formula & space group & case & functional & bulk modulus [GPa] \\
\hline
Bi₅SbSe₄Te₅ & Cm & - & GFN1-xTB (tight binding) & 39 \\
perovskite-type LaRh₃B & - & P = 4 GPa & PET-OMat-S (machine-learned potential) & 184 \\